Simulation summary

At the r²SCAN level, LuInF4 (C2/c) shows a calculated band gap Eg of 2.89 eV.

At the r²SCAN+D3(BJ) level, InGa2TeSSe (Cm) shows a hole effective mass (harmonic mean over directions) of 0.663 m₀, a highest zone-center phonon frequency of the computed cell of 326.8 cm-1 and an energy of mixing ΔE_mix (reference states: InGa2Te2Se and InGa2S2Se, both in space group Cm) of 10.23 meV per atom.

According to LDA, PbSn5S6 (C2/m) (remark: doubtful: it includes the strain energy of another functional's geometry) has a formation energy per atom of -0.54 eV per atom.

According to optB88-vdW, Nb4Ni4SiGe3 (I4mm) ([110] axis strained uniaxially by +0.75%) has a density of states within about 0.4 eV of the Fermi energy of 0.726 states/eV per atom.

According to PBEsol, BiGeTe2 (R-3m) has a density of states within about 0.2 eV of the Fermi energy of 0.493 states/eV per atom and a Fermi velocity averaged over the Fermi surface of 9.780 10⁵ m/s.

According to HSEsol, LaAu2Pt3 (Cmmm) has a calculated band gap Eg of 0.00 eV.

At the SCAN+rVV10 level, Au2AsPO8 (C2) (uniaxial [010] strain of +3.6%, laterally clamped) (remark: doubtful: it relaxed to a cell whose proportions differ from the given one's by over 8%) shows a calculated band gap Eg of 2.46 eV.

At the optB88-vdW level, ordered GeS0.5Se1.5 (C2) (remark: doubtful) shows a hole effective mass (harmonic mean over directions) of 0.499 m₀.